monoclinic C2H4Sb4 in Cc, P = 1.5 GPa
functional: PET-MAD-S 1.6+D3(BJ) (machine-learned potential)
lowest zone-centre optic mode frequency (negative when imaginary): 49.53 1/cm

hexagonal close-packed Ru
functional: DFT-PBEsol
lowest zone-centre optic mode frequency (negative when imaginary): 201.5 1/cm

hexagonal MgZrNi in P-62m
functional: DFT-r2SCAN
lowest zone-centre optic mode frequency (negative when imaginary): 93.16 1/cm

Na2LiWO3H3 in R3
functional: PET-OMAD-S (machine-learned potential)
lowest zone-centre optic mode frequency (negative when imaginary): 121.2 1/cm

monoclinic WSb4 in C2/c
functional: DFT-PBEsol
lowest zone-centre optic mode frequency (negative when imaginary): 52.27 1/cm

monoclinic P4SO6 in P21/c, P = 1 GPa
functional: PET-OMat-S+D3(BJ) (machine-learned potential)
lowest zone-centre optic mode frequency (negative when imaginary): 45.37 1/cm

tetragonal CaLa5S8 in I-4
functional: DFT-PBEsol
lowest zone-centre optic mode frequency (negative when imaginary): 80.83 1/cm

tetragonal Cu3BiSe4 in I-42m
functional: PET-OMat-S (machine-learned potential)
lowest zone-centre optic mode frequency (negative when imaginary): 51.60 1/cm

urea phase IV (CH4N2O), P = 1 GPa
functional: rVV10
lowest zone-centre optic mode frequency (negative when imaginary): 93.50 1/cm

tetragonal FeSnAl in I4mm
functional: DFT-r2SCAN
lowest zone-centre optic mode frequency (negative when imaginary): 158.8 1/cm

tetragonal MnCo4Fe4 in I4/mmm
functional: MACE-MPA-0 (machine-learned potential)
lowest zone-centre optic mode frequency (negative when imaginary): 112.7 1/cm

tetragonal GdSc2ZnN in P4/mmm
functional: DFT-PBEsol
lowest zone-centre optic mode frequency (negative when imaginary): 90.52 1/cm

tetragonal Mn2Ti2CSi2 in I4/mmm
functional: DFT-r2SCAN
remark: doubtful
lowest zone-centre optic mode frequency (negative when imaginary): 151.9 1/cm

orthorhombic La2PdCuSi4 in Amm2
functional: MACE-MPA-0 (machine-learned potential)
lowest zone-centre optic mode frequency (negative when imaginary): 48.39 1/cm

orthorhombic TaVPd4Ni2 in C222
functional: PET-OMat-S (machine-learned potential)
lowest zone-centre optic mode frequency (negative when imaginary): 79.67 1/cm

ZnGeTe2 in P4/mmm
functional: PET-OMAD-S (machine-learned potential)
lowest zone-centre optic mode frequency (negative when imaginary): -30.56 1/cm

Cs2TaBr4I2 in I4/mmm
functional: SevenNet-l3i5 (machine-learned potential)
lowest zone-centre optic mode frequency (negative when imaginary): 19.32 1/cm

orthorhombic ZrPtAu7 in Imm2
functional: DFT-PBEsol
lowest zone-centre optic mode frequency (negative when imaginary): 62.94 1/cm

Mg3WPt12 in P4/mmm
functional: SevenNet-l3i5 (machine-learned potential)
lowest zone-centre optic mode frequency (negative when imaginary): 41.92 1/cm

RuZr5N5 in C2/m
functional: PET-OMAD-S (machine-learned potential)
lowest zone-centre optic mode frequency (negative when imaginary): -33.82 1/cm

tetragonal ZnNiN in P4/mmm
functional: MACE-MPA-0 (machine-learned potential)
lowest zone-centre optic mode frequency (negative when imaginary): -72.08 1/cm

trigonal PdTl2F6 in P-3m1
functional: PET-MAD-S 1.6 (machine-learned potential)
lowest zone-centre optic mode frequency (negative when imaginary): 40.40 1/cm

tetragonal Ta4Ni in I4/m
functional: PET-OMat-S (machine-learned potential)
lowest zone-centre optic mode frequency (negative when imaginary): 99.41 1/cm

tetragonal V2PdLi in P4/mmm
functional: PET-OMat-S (machine-learned potential)
lowest zone-centre optic mode frequency (negative when imaginary): -78.29 1/cm

monoclinic IrCu6 in C2/m
functional: MACE-MPA-0 (machine-learned potential)
lowest zone-centre optic mode frequency (negative when imaginary): 77.39 1/cm

orthorhombic Sc3AlGaN5 in Imm2
functional: PET-MAD-S 1.6 (machine-learned potential)
lowest zone-centre optic mode frequency (negative when imaginary): 56.05 1/cm

orthorhombic Sr3Cd2Sn2 in Immm
functional: PET-MAD-S 1.6 (machine-learned potential)
lowest zone-centre optic mode frequency (negative when imaginary): 40.72 1/cm

rhombohedral K2TeI6 in R-3
functional: PET-MAD-S 1.6+D3(BJ) (machine-learned potential)
lowest zone-centre optic mode frequency (negative when imaginary): 22.72 1/cm

monoclinic HfSi6CGe6 in Cm
functional: PET-OMAD-S (machine-learned potential)
lowest zone-centre optic mode frequency (negative when imaginary): 47.31 1/cm

CaPd4In2Sn in R-3m
functional: DFT-PBEsol
lowest zone-centre optic mode frequency (negative when imaginary): 36.24 1/cm

rhombohedral MgSnCl6 in R-3
functional: DFT-PBEsol
lowest zone-centre optic mode frequency (negative when imaginary): 85.49 1/cm
one-third of the trace of the high-frequency dielectric tensor: 3.814
directionally averaged long-wavelength refractive index: 1.953

tetragonal PdNiIn4 in P4/mmm
functional: PET-OMat-S (machine-learned potential)
lowest zone-centre optic mode frequency (negative when imaginary): 77.44 1/cm